Calculations on LaRhTe (F-43m) with r²SCAN+rVV10 yield a formation enthalpy of -1.26 eV atom⁻¹.
Calculations on ScMgNi4 (R-3m) with DFT (PBE) yield a formation enthalpy of -0.39 eV atom⁻¹.
With DFT (PBE), we obtain for TlRb3O3 (#2) a formation enthalpy of -1.05 eV atom⁻¹.
With r²SCAN+rVV10, we obtain for HgLiRbCl4 (#82) a formation enthalpy of -1.60 eV atom⁻¹.
Calculations on AlCo3 (#225) with r2SCAN meta-GGA yield a formation enthalpy of -0.23 eV atom⁻¹.
Calculations on ScLi3P2 (#164) with r2SCAN meta-GGA yield a formation enthalpy of -1.07 eV atom⁻¹.
With r2SCAN meta-GGA, we obtain for Ba2RuO6B (#113) a formation enthalpy of -2.36 eV atom⁻¹.
With r2SCAN meta-GGA, we obtain for Ga8Mn4Sc (#139) a formation enthalpy of -0.25 eV atom⁻¹.